[r2SCAN meta-GGA] O vacancy close to the o-HfO2(100)/a-SiO2 heterointerface, within a-SiO2, 2.1 Å beyond interface 2, first shell of 2 Si (remark: one site in one model; shallow levels aren't counted): lowest-energy charge state with the Fermi level at the valence-band maximum of orthorhombic HfO2 = 2 e, stable charge q for EF at the CBM of orthorhombic HfO2 = 0.00 e